Computed values

[rMS-RPBEl] Bi4TeSO12 [C222, no. 21] (remark: doubtful): electron effective mass m* = 0.71 m_0
[r2SCAN+D3(BJ)-ATM] Rb2K2BeP2 [R3m, no. 160]: electron effective mass m* = 0.33 m_0
[AM05] BaPbWO6 [P312, no. 149]: electron effective mass m* = 0.46 m_0
[r²SCAN] In4AlPAs4 [I-4m2]: electron effective mass m* = 0.05 m_0
[GGA-PBEsol] BaSrCa2S4 [Cmmm, no. 65] (remark: doubtful): electron effective mass m* = 0.41 m_0
[GGA-PBEsol] CsRbCaF4 [I4mm]: electron effective mass m* = 0.48 m_0
[HISS+SOC] CdYAsSe [R3m]: electron effective mass m* = 0.19 m_0
[WC] Cd2MgCaSe4 [P2/m, no. 10]: electron effective mass m* = 0.22 m_0